DFT results

YTiP2 [R-3m] was studied in r2SCAN, where its near-Fermi-level density of states (DOS, window half-width ≈ 0.2 eV) equals 0.538 states/eV per atom, its average Fermi velocity equals 4.229 10⁵ m/s, its polarization-averaged intraband plasma energy equals 4.225 eV, its unscreened plasma energy in the basal plane equals 4.125 eV, its c-axis unscreened plasma energy equals 4.420 eV and its direction-averaged ρλ equals 13.88 10⁻¹⁶ Ω m².
Zn2LaCaAs2 [P-3m1] was studied in r2SCAN, where its theoretical density equals 5.663 g/cc, its mean nearest-neighbour (NN) spacing equals 2.684 Å, its cell parameter a equals 4.152 Å, its cell parameter along the c axis equals 9.025 Å and its avg. NN distance at the Zn site (3 neighbors) equals 2.492 Å.
Within r2SCAN, CuRb2Cs3Sb2 [R-3m] is found to have a cell parameter a of 6.352 Å, a cell parameter along the c axis of 29.02 Å, a theoretical density of 4.307 g/cc and a mean nearest-neighbour (NN) spacing of 3.301 Å.
Within PBEsol, ZnPtZr [P-62m] is found to have a near-Fermi-level density of states (DOS, window half-width ≈ 0.4 eV) of 0.630 states/eV per atom.
PbCd2ZnSe4 [Pm] was studied in PET-MAD-S 1.6 (machine-learned potential), where its ΔE_f equals -0.67 eV/atom.
Within HSE06, Al4Ir5Ge [P4/mmm] (+2% uniaxial strain along [110], other dimensions held) is found to have a ΔE vs. the undeformed cell of 6.646 meV per atom and a uniaxial normal stress (compression negative) of 7.566 GPa.
Within PET-MAD-S 1.6+D3(BJ) (machine-learned potential), SrRu2O6 [P-31m] (-1.5% biaxial strain in the (0001) plane) is found to have a wavenumber of the lowest-lying optical phonon at the Brillouin zone centre (negative if imaginary) of 100.8 cm^-1.
InY3O [Pm-3m] was studied in PBEsol, where its near-Fermi-level density of states (DOS, window half-width ≈ 0.2 eV) equals 0.552 states/eV per atom, its G_Hill equals 52.94 GPa, its aggregate Young's modulus Y (VRH) equals 132.7 GPa, its elastic constant C11 equals 160.8 GPa, its elastic constant C12 equals 54.22 GPa and its elastic constant C44 equals 52.70 GPa.